Nb2BiO6 (space group C2/m, No. 12) by DFT-PBEsol → lowest zone-center optical phonon frequency (negative if imaginary) 36.04 1/cm
TiAu2Zn (space group P4/mmm) by DFT-PBEsol → lowest zone-center optical phonon frequency (negative if imaginary) 72.15 1/cm
Co3Ni8 (space group C2/m, No. 12) by EAM (force field) → lowest zone-center optical phonon frequency (negative if imaginary) 99.43 1/cm
NbMoC2 (space group P-6m2, No. 187) by hybrid DFT (HSE06) → lowest zone-center optical phonon frequency (negative if imaginary) 181.5 1/cm
Ta3Co4Ge4 (space group Immm) by SevenNet-l3i5 (machine-learned potential) → lowest zone-center optical phonon frequency (negative if imaginary) 47.75 1/cm
Ba2NiZn3Si2 (space group P3m1, No. 156) by MACE-MPA-0 (machine-learned potential) → lowest zone-center optical phonon frequency (negative if imaginary) 47.23 1/cm
Mg4GeTeSe4 (space group I4/m, No. 87) by PET-OMat-S (machine-learned potential) → lowest zone-center optical phonon frequency (negative if imaginary) 46.97 1/cm
Pt5Li4 (space group I4/mmm, No. 139) by PET-OMat-S (machine-learned potential) → lowest zone-center optical phonon frequency (negative if imaginary) 72.85 1/cm
Y2AuMg (space group Fm-3m, No. 225) by DFT-PBEsol → lowest zone-center optical phonon frequency (negative if imaginary) 53.57 1/cm
NbNi6Ge6 (space group P6/mmm, No. 191) by DFT (r2SCAN) → lowest zone-center optical phonon frequency (negative if imaginary) -36.19 1/cm
TiMnIrSn (space group F-43m) by MACE-MPA-0 (machine-learned potential) → lowest zone-center optical phonon frequency (negative if imaginary) 148.9 1/cm
LiVNO (space group Pmmn, No. 59) by PET-OMAD-S (machine-learned potential) → lowest zone-center optical phonon frequency (negative if imaginary) 188.0 1/cm
HfCrCN (space group P3m1) by MACE-MPA-0 (machine-learned potential) (remark: not the ground state) → lowest zone-center optical phonon frequency (negative if imaginary) 48.26 1/cm
CaSiN2 (space group I-42d, No. 122) by DFT-PBEsol → lowest zone-center optical phonon frequency (negative if imaginary) 158.4 1/cm, orientationally averaged electronic relative permittivity εr,∞ 5.068, polarization-averaged long-wavelength refractive index 2.251, refractive index difference ne − no -0.033
CsCu2Br3 (space group Cmcm, No. 63) by DFT-PBEsol → lowest zone-center optical phonon frequency (negative if imaginary) 18.40 1/cm, orientationally averaged electronic relative permittivity εr,∞ 3.890, polarization-averaged long-wavelength refractive index 1.972
ScMnGa (space group P4/nmm) by SevenNet-l3i5 (machine-learned potential) → lowest zone-center optical phonon frequency (negative if imaginary) 96.61 1/cm